{"formula": "monoclinic (P21/c) HfO2 with Y on 6.25% of the cation sites and compensating vacancies on 1.56% of the O sites", "case": "clamped to the polar phase's (001) plane at 0% biaxial strain, in its own lowest orientation, one quasi-random Hf30Y2O63 cell", "xc": "DFT-PBEsol", "remark": "not checked against measurements", "smallest pseudocubic lattice constant [Å]": 5.033, "intermediate axis length of the pseudocubic unit cell [Å]": 5.241, "longest pseudocubic axis [Å]": 5.277}
{"formula": "tetragonal ZrO2 (P42/nmc) whose cation sites are 3.12% Al and 3.12% Y and whose O sites are 1.56% vacant for charge compensation", "case": "fully relaxed, single Zr30AlYO63 SQS", "xc": "DFT (LDA)", "remark": "not checked against measurements", "smallest pseudocubic lattice constant [Å]": 5.032, "intermediate axis length of the pseudocubic unit cell [Å]": 5.036, "longest pseudocubic axis [Å]": 5.100}